DFT results

clean W(110) surface, reaction SiMe2(nOct)(NMe2) → SiC11H26N* + CH3* (SiMe2(nOct)(NMe2) = (dimethylamino)dimethyl(octyl)silane), slab cell with a surface area of 1.48 nm²
functional: r2SCAN+rVV10
remark: crowded by its periodic images
q_Bader of the reacting W atom at the transition state: 0.10 e
q_Bader of the reacting Si atom at the transition state: 2.40 e
q_Bader of the reacting C atom at the transition state: -0.70 e

clean TiN(100) slab, Ru atom (bonded to 6 C, and to N of the surface) of intact adsorbed (benzene)(1,3-cyclohexadiene)ruthenium, coverage = 0.86/nm2
functional: RPBE ΔSCF on r2SCAN+rVV10 geometries
remark: not checked against measurements; partly dissociated, with a bond stretched by over 18%; less sure for a transition metal in a compound
core-level Ru 3d5/2 binding-energy shift (relative to Ru bonded to 10 C in gaseous Ru(C6H6)(chd), after adding the adsorbate-free surface's work function): -2.68 eV

Na–As pair (neutral atoms, isolated), spin treatment: unrestricted, state: lowest found
functional: scalar-relativistic r2SCAN
⟨S²⟩(R = 0.2 Å): 2.00
⟨S²⟩(R = 0.25 Å): 0.00
⟨S²⟩(R = 0.3 Å): 0.00
⟨S²⟩(R = 0.35 Å): 0.00
⟨S²⟩(R = 0.4 Å): 0.00
⟨S²⟩(R = 0.45 Å): 0.00

amorphous Si₃N₄ (4.3 NH₂/nm², 4.3 NH/nm²) after the reaction Mo(cht)(CO)₃ → Mo(cht)(CO)₂* + CO, reaction Mo(cht)(CO)2* + H2 → MoH(cht)(CO)2* + H* (with that H on an atom that held the fragment), 1.16 nm² supercell, gas pressure 10 Pa
functional: transition-state theory on ωB97M-V//r2SCAN+rVV10
remark: not checked against measurements; a lower path may exist; its edge-sharing tetrahedra may be unusually reactive; one patch of a glass that a learned potential made; the adsorbed and transition states count from slightly different forms of the surface; the reference surface relaxed to a lower form; the slab has a lower form; with estimated vibrations
log10(k/s⁻¹) from the adsorbed state at 250 °C: 1.8

amorphous In-Ga-Zn-O (In:Ga:Zn = 1:1:2), O atom (bonded to 1 In and 2 Ga at 1.86 to 2.20 Å), defect-free quenched configuration #2
functional: HSE06 on r2SCAN geometries
remark: such values missed their lab check; a learned potential made the glass
oxygen-17 quadrupolar coupling C_Q: 4.31 MHz

post-reaction complex of the ligand exchange GaF₃ + SiH₂Cl₂ → GaHF₂ + SiHCl₂F in the gas phase, spin-zero state
functional: r2SCAN-D4//ωB97X-D3(BJ)
remark: not checked against measurements
H(298 K) − ΣH(free reactants, 298 K): -132.5 kJ mol⁻¹

Ni₂Si (dinickel silicide) (space group Pnma), free-standing [010] NW (diameter 0.57 nm), 9 atoms/cell, cell formula Ni₆Si₃
functional: DFT-r2SCAN
average change in bond distances from the unrelaxed bulk cut to the optimized geometry: -3.4 %
maximum internuclear distance across the wire: 4.5 angstrom

ZrN (zirconium(III) nitride) (space group Fm3̄m), sheared along [112̄] on (111), cell otherwise free to relax
functional: DFT-r2SCAN
shear modulus G at small strain: 172 GPa

Cu–As pair (neutral atoms, isolated), lowest state found, E(AB) − E(A) − E(B)
functional: scalar-relativistic LDA
remark: not checked against measurements
energy relative to the separated atoms at R = 0.6 Å: 828.2 eV
energy relative to the separated atoms at R = 0.7 Å: 477.9 eV
energy relative to the separated atoms at R = 0.8 Å: 282.9 eV
energy relative to the separated atoms at R = 0.9 Å: 164.3 eV
energy relative to the separated atoms at R = 1 Å: 96.23 eV
energy relative to the separated atoms at R = 1.1 Å: 57.50 eV

a free-standing (100) film of 6 cation layers cut from polar orthorhombic (Pca21) HfO2, polar axis c, with 1 × (O replaced by 2 F) on each face per 25 Å² cell
functional: one-shot HSE06 on r2SCAN+rVV10 orbitals and geometries
remark: not checked against measurements; the k-mesh can miss a band edge
E_ea relative to the bulk conduction-band edge (mean of both sides): 2.81 eV

diffusion of the B interstitial or interstitialcy along the Σ9 (221)[1-10] symmetric tilt grain boundary in diamond-cubic Si, charge state 0
functional: DFT-PBEsol
remark: not checked against measurements
migration barrier along [11̄0]: 1.24 eV
migration barrier along [114̄]: 1.58 eV
lowest activation energy for migration along the boundary minus that in the bulk: 0.51 eV
migration barrier in the easiest direction minus the bulk's, plus the segregation energy: -0.32 eV

beta-Ga2O3 (space group C2/m), Ni on Ga's site, on the 4i site with 6 O neighbours at a mean 2.00 Å
functional: r2SCAN with HSE06 band edges
remark: less sure for a partly filled d or f shell; the host's gap may be too narrow; this method missed its lab check
(1+/0) thermodynamic transition level above the valence band edge: 1.63 eV
(1+/0) thermodynamic transition level below the conduction band edge: 2.56 eV
(0/1-) thermodynamic transition level above the valence band edge: 2.27 eV
(0/1-) thermodynamic transition level below the conduction band edge: 1.92 eV

nitrided SiO2 on Si0.75Ge0.25(110) strained to Si, Si atom (bonded to 2 O at 1.60 to 1.61 Å and 2 N at 1.69 to 1.73 Å; 0.8 Å into the amorphous SiO2 from the interface) in a stack
functional: r2SCAN ΔSCF on HSE06 geometries
remark: atoms' shifts narrowly missed their lab check; one small model of the interface; the frozen core made Si's shifts 12% too large in test molecules; includes this model's interface dipole
Si 2p core-electron binding energy shift (ΔCEBE), with the Si₀.₇₅Ge₀.₂₅ interior average set to zero: 2.55 eV

c-diindium trioxide, aluminum-for-indium substitution, charge +1, spin 1/2, on the In site with 6 O at a mean 2.19 Å, about C2 symmetry, nucleus: Al with 6 O at 1.93 to 2.00 Å, part of the defect, 1.93 Å from the atom with the most spin
functional: DFT-HSE06
Voronoi spin population of the atom: -0.012 electrons
s-projected spin magnetization within the atom's PAW sphere: -0.004 electrons
atomic p spin population ρ_p (PAW sphere): -0.005 electrons
N_d↑ − N_d↓ in the atom's PAW sphere: -0.002 electrons

HfCl₄ adsorbed on hydroxylated tetragonal SrTiO₃(001), SrO-terminated, with 3.3 OH bridging two Sr and 3.3 lattice OH per nm², non-dissociative adsorption, θ = 0.83 nm⁻²
functional: r2SCAN+rVV10
remark: the real surface's reconstruction is left out; the surface is metastable, as it has a lower form; a bond of the surface opens
energy cost of deforming the surface to its adsorbed geometry: 2.34 eV
adsorbate deformation energy: 2.49 eV
interaction energy between the distorted adsorbate and distorted surface: -9.03 eV
nonlocal vdW term of the adsorption energy: -0.58 eV
change in zero-point vibrational energy on adsorption: 0.03 eV
highest adsorbate harmonic frequency: 317 cm-1

Ru (elemental ruthenium) (space group P6₃/mmc), Pd substituting for Ru at the (101̄1) coherent twin boundary
functional: PBEsol on r2SCAN geometries
remark: not checked against measurements
segregation energy at the smaller site in the fault plane (negative = bound): -0.061 eV
E_seg at the most stable site near the fault, negative for binding: -0.082 eV